DFT results

1. zinc-blende GaAs [F-43m], Ca on Ga's site, charge -1, no free-carrier scattering, 1e20 defects/cm³: PBEsol (partly with r²SCAN force constants) + T-matrix and Boltzmann transport (remark: the same calculation in r2SCAN missed its lab check on dopants that give free carriers; the defect's scattering is probably a little low; from a small supercell, whose images affect the defect strongly) relative reduction in κ$_{ph}$ (300 K) 53 %, increase in thermal resistivity at 300 K 31 m K/kW
2. α-quartz O$_2$Si, F on the O site complexed with a H interstitial defect, charge -1, spin 1/2, about C1 symmetry, nucleus: Si with 1 H at 1.63 Å, 3 O at 1.67 to 1.71 Å, 1 F at 1.68 Å and 1 Si at 2.58 Å, 2.58 Å from the atom with the most spin: r²SCAN on HSE06 geometries (remark: this charge is never the stable one) site spin magnetisation (Voronoi-cell integration) 0.108 electrons
3. the gas-phase ion-pair formation e⁻ + SiCl(NH2)2 → Si(NH2)2⁺ + Cl⁻ + e⁻: CCSD(T)//ωB97X-D3(BJ) (remark: not checked against measurements) thermodynamic threshold energy at 0 K 7.44 eV
4. InGaZnO$_4$ (amorphous), O atom (neighbours Ga at 1.83 Å (which has 4 O), Zn at 1.98 Å (5 O), In at 2.04 Å (5 O)), pristine structure from quench run 3: r2SCAN meta-GGA (remark: not checked against measurements; a learned potential made the glass) initial-state chemical shift of the O 1s binding energy from its mean in the defect-free film -0.04 eV
5. a shorted capacitor of wurtzite Al0.75Sc0.25N (0001) between Si-ended CoSi2(111) electrodes, 8 cation planes thick, ordered alloy with zigzag chains of the rarer cation, fluorite-type CoSi2 strained to fit the film, abrupt single-domain model, at the interface that the polarization points toward: r²SCAN+rVV10 (remark: not checked against measurements; an electrode reconstructed) areal density of contacts between aluminum in the film and silicon in the electrode 8.4 per nm², shortest Al(film)–Si(electrode) distance 2.55 angstrom, mean contact distance between the film's aluminum and the electrode's silicon atoms 2.60 angstrom, areal density of contacts between scandium in the film and silicon in the electrode 8.4 per nm², shortest Sc(film)–Si(electrode) distance 2.91 angstrom, mean contact distance between the film's scandium and the electrode's silicon atoms 2.95 angstrom
6. reaction Sc(MeCp)3* → Sc(cyclo[C(CH2)CHCHCHCH])(MeCp)2* + H* on Al/Sc-terminated Al3Sc(111): r²SCAN+rVV10//rev-vdW-DF2 (remark: this method puts whole depositions too far uphill; a bond is so stretched that an adsorbate may be little more than its pieces) ΔE of reaction with adsorbates at infinite separation -0.32 eV
7. NV [No. 187], Co diffusion by exchange with a vacancy, substitutional on the N site, paired with V_N: PBEsol on r²SCAN geometries (remark: not checked against measurements; an upper bound; a lower path may be missing; activation energies built on it missed their lab check) migration energy in the (001) plane 3.45 eV, highest saddle-point energy for solute jumps, relative to the most stable solute–vacancy pair 1.58 eV
8. hydroxylated m-HfO$_2$($\bar{1}$11) slab with 2.3 singly coordinated and 2.3 bridge-bonded OH groups per nm² of surface, surface Hf atom (bonded to 7 O; 1.6 Å below the adsorbate-free surface's top heavy atom) beside intact adsorbed NMe3, at a coverage of 0.76/nm²: r²SCAN ΔSCF on r²SCAN+rVV10 geometries (remark: its lab check passed, but had no case like this; its calibration, in a metal, may not carry over; less sure for a transition metal in a compound) Hf 4f7/2 binding energy (referenced to the vacuum level of the adsorbate-free surface, calibrated to one measured line) 21.63 eV
9. (La, Nb) co-doped monoclinic ZrO$_2$ (P21/c) with 3.12% La and 3.12% Nb on the cation sites, zero pressure, one Zr$_{30}$LaNbO$_{64}$ SQS: HSE06 hybrid DFT (remark: not checked against measurements) average high-frequency dielectric constant ε$_∞$ 4.54
10. bare Ru(0001), reaction [C5H6O2]H* + Hf(OtBu)4 → [C5H6O2]Hf(OtBu)3* + tBuOH (Hf(OtBu)4 = tetrakis(tert-butoxo)hafnium) at a full inhibitor layer of acetylacetone (enol) (bound by Hacac → C5H7O2* + ½ H2; 2.5 per nm²), 1.57 nm² cell: rev-vdW-DF2//r²SCAN+rVV10 (remark: not checked against measurements) transition-state energy referenced to the reactants at infinite separation 0.12 eV, transition-state energy relative to the adsorbed state 1.10 eV, energy change of reaction from isolated reactants to adsorbed products -0.40 eV, ΔE$_{rxn}$ (separated reactants → separated products) 0.42 eV
11. SiTi [No. 62], O interstitial defect, other low-energy O position, 4 Ti + 2 Si coordination, distance to nearest ideal Ti site 1.91 Å: r²SCAN+rVV10 on rescaled r²SCAN geometries (remark: not checked against measurements) energy relative to the most stable r2SCAN site (O with 1 Si and 3 Ti neighbors) excluding zero-point energy 0.09 eV
12. a-InGaZnO (In:Ga:Zn = 2:1:1), O atom (of a hydroxyl; neighbours In at 2.18 Å (which has 5 O), In at 2.28 Å (6 O), In at 2.38 Å (5 O); H at 0.977 Å; 0.98 Å from the defect) at interstitial H (charge +1; as a hydroxyl; nearest metals In at 2.6 Å, Ga at 2.6 Å, In at 2.7 Å, Ga at 2.8 Å and In at 2.8 Å): r2SCAN meta-GGA (remark: not checked against measurements; a learned potential made the glass; without the cell's charged background, about 0.2 eV higher per unit of positive charge; with the core hole its sign may differ) initial-state chemical shift of the O 1s binding energy from its mean in the defect-free film 1.18 eV, O 1s binding energy shift in the initial-state approximation, relative to the same atom without the defect 1.62 eV
13. amorphous Ta$_2$O$_5$ with 4.7 OH per 100 Å² of surface, reaction Ru(tmm)(CO)3 → Ru(tmm)(CO)2* + CO (Ru(tmm)(CO)3 = tricarbonyl(trimethylenemethane)ruthenium) at a full inhibitor layer of aniline (bound by aniline + OH* → C6H6N* + H2O; 3.9 per nm²), lateral cell area 1.27 nm², under 10 Pa of gas: transition-state theory on ωB97M-V//r²SCAN+rVV10 (remark: not checked against measurements; from a constrained structure, not a true saddle; one patch of a glass that a learned potential made; the final products' energy is unknown; the slab has a lower form; with estimated vibrations) log10 of the net rate per site in s⁻¹ at 150 °C, ignoring competing reactions -41.3, log10 of the net rate per site in s⁻¹ at 250 °C, ignoring competing reactions -33.6, log10 of the net rate per site in s⁻¹ at 350 °C, ignoring competing reactions -28.3
14. initially bare Mo(110), then modified (added H: 3.6 per nm²), recoil ejection of Mo from the surface, kick along the outward normal to the Mo atom, which has 10 Mo-Mo and 1 Mo-H bonds to the surface and lies 1.07 Å below the highest atom, 0.84 nm² cell at 0 K, one trajectory after a recoil of 8.206 eV: r²SCAN molecular dynamics magnetic moment from the spin density inside the Mo's atomic spheres at a simulation time of 134.99 fs 4.45 μ_B, magnetic moment from the spin density inside the Mo's atomic spheres at a simulation time of 172.39 fs 4.52 μ_B, magnetic moment from the spin density inside the Mo's atomic spheres at a simulation time of 216.39 fs 4.55 μ_B
15. gas-phase fragmentation of the IrF$_3$⁻ anion to F⁻ and neutral IrF$_2$: ωB97M-V//ωB97X-D3(BJ) (remark: not checked against measurements; a ground state's spin is unsure) E$_{diss}$ at 0 K 2.60 eV
16. the aqueous oxidation of the In-As bond of InCl2(H2O)-AsH2 (a cluster model of InAs) by H2O2, 3 further explicit waters, etchant at 1 mol/L, multistep oxidation: ωB97M-V/SMD//B3LYP-D4 (remark: this method missed its lab check; includes the metal's uptake of water; the metal may hold too few waters) electronic energy of the reactant complex relative to the isolated reactants -47.4 kJ mol⁻¹, electronic energy of the intermediate relative to the separated reactants (with the bond whole and no new group other than water on the metal after the oxidant has split) -323.1 kJ/mol, electronic energy of the product complex relative to the isolated reactants -320.8 kJ mol⁻¹